With PBEsol, we obtain for Hg substituting for In (site 3 of 3) in In3AlAs2Sb2 (Pm) (1 in 12) a computed HOMO-LUMO gap of 0.000 eV.
Calculations on Ti substituting for In (next to 3 As and 1 P) in In4Ga3P3As4 (Cm) (1 in 12) with HSE06 yield a computed HOMO-LUMO gap of 0.754 eV and a total spin magnetic moment of the cell of 1 μ_B.
Calculations on substitutional Lu on the Ag site (Lu_Ag) in chalcopyrite silver indium disulfide (I-42d) (25% Lu-doped) with WC yield a computed HOMO-LUMO gap of 0.000 eV.
Calculations on Re substituting for Cd in Cu2CdGeTe4 (I-42m) (1 in 4) with r²SCAN yield a computed HOMO-LUMO gap of 0.000 eV.
Calculations on substitutional Pb on the In site (Pb_In) in B2 Fe1 In1 O6 (R-3) (1/4 substitution) with LDA (remark: not the ground state; doubtful: the moment doesn't fit the electron count, so bands are partly filled on this k-mesh) yield a computed HOMO-LUMO gap of 0.000 eV.
Calculations on KAuCl4 (P21/c) with DSH yield a computed HOMO-LUMO gap of 4.238 eV.
With HSE12s, we obtain for neutral Sn on the S site (Sn_S) (site 1 of 5) in Mo3 S5 Se3 Sn1 (P3m1) (36-atom host supercell) a computed HOMO-LUMO gap of 0.000 eV.
With LDA, we obtain for substitutional Ge on the Sn site (Ge_Sn) (site 2 of 3) in Si3 Sn2 (I-4m2) (1/12 substitution) a computed HOMO-LUMO gap of 0.000 eV.